Task: estimate the PBEsol result for Mg<sub>2</sub>Pd<sub>2</sub>Zn (Immm, No. 71).
Answer: θ<sub>D</sub> from elastic constants 298.3 K

Q: What does PBEsol give for AuIn<sub>2</sub>Pd (Fm-3m, No. 225) (remark: without LO-TO splitting)?
A: The maximum zone-center phonon frequency (no LO-TO splitting) is 129 cm-1.